Simulation summary

Ta(C2H5)(CH3)3Cl(ads) on Al3Ta(110) with Al termination was studied in rev-vdW-DF2, where its Ta-Cl bond length within the adsorbate equals 2.60 Å.